Calculated properties

Within r2SCAN, TiNi$_{5}$Pt$_{6}$ [Cmmm] is found to have an enthalpy of formation of -0.37 eV/atom.
Within r2SCAN, SrHf$_{2}$Pt$_{2}$ [I4/mmm] is found to have an enthalpy of formation of -0.91 eV/atom.
Cs3RhO3 [Cmcm] was studied in r2SCAN+rVV10, where its enthalpy of formation equals -1.28 eV/atom.
V$_{2}$O$_{3}$(OH)$_{2}$ [C2/m] was studied in r2SCAN+U+rVV10, where its enthalpy of formation equals -1.97 eV/atom.
Na$_{2}$MgMnCl$_{6}$ [R3] was studied in r2SCAN+U, where its enthalpy of formation equals -1.95 eV/atom.
Within r2SCAN+rVV10, CaHfSb$_{2}$ [R3m] is found to have an enthalpy of formation of -0.85 eV/atom.
Na2SeS3 [P21/c] was studied in r2SCAN, where its enthalpy of formation equals -0.71 eV/atom.
Within r2SCAN+rVV10, Tl$_{2}$TeSe$_{4}$ [C2/m] is found to have an enthalpy of formation of -0.23 eV/atom.
Cs$_{2}$PdH$_{4}$F$_{10}$ [P2$_{1}$/c] was studied in r2SCAN, where its enthalpy of formation equals -2.04 eV/atom.
In$_{2}$Sn$_{2}$Se$_{5}$ [C2/m] was studied in r2SCAN+rVV10, where its enthalpy of formation equals -0.47 eV/atom.
Ca2MnSe3 [Cmcm] was studied in r2SCAN+rVV10, where its enthalpy of formation equals -1.76 eV/atom.
CuGaRhSe$_{4}$ [P4$_{1}$22] was studied in r2SCAN, where its enthalpy of formation equals -0.48 eV/atom.
Te$_{2}$SO$_{4}$F$_{6}$ [P2$_{1}$2$_{1}$2$_{1}$] was studied in r2SCAN, where its enthalpy of formation equals -1.82 eV/atom.
Within r2SCAN, SrLa$_{4}$Au$_{5}$ [P4/mmm] is found to have an enthalpy of formation of -0.83 eV/atom.
Within r2SCAN, Mg3Sn4 [R-3m] is found to have an enthalpy of formation of -0.01 eV/atom.
Within r2SCAN, Sc3TiSb4 [Cmmm] is found to have an enthalpy of formation of -0.93 eV/atom.
Within r2SCAN, MoO(P$_{2}$O$_{7}$) [Pnma] is found to have an enthalpy of formation of -2.16 eV/atom.
Within r2SCAN, Cs$_{3}$NaCd$_{2}$F$_{9}$ [P$\bar{3}$m1] is found to have an enthalpy of formation of -2.62 eV/atom.
Within r2SCAN, Hf$_{2}$NbGe$_{2}$ [P4/mbm] is found to have an enthalpy of formation of -0.75 eV/atom.
Within r2SCAN, TbCr4Al8 [I4/mmm] is found to have an enthalpy of formation of -0.31 eV/atom.
Within r2SCAN, ZnIn$_{2}$SnF$_{6}$ [R$\bar{3}$] is found to have an enthalpy of formation of -2.16 eV/atom.
Within r2SCAN, LuCoSn [Pnma] is found to have an enthalpy of formation of -0.45 eV/atom.
Within r2SCAN+rVV10, Ca2Ge2Bi [Cmmm] is found to have an enthalpy of formation of -0.66 eV/atom.
Tl2FeSnF6 [Pmmn] was studied in r2SCAN+U, where its enthalpy of formation equals -2.22 eV/atom.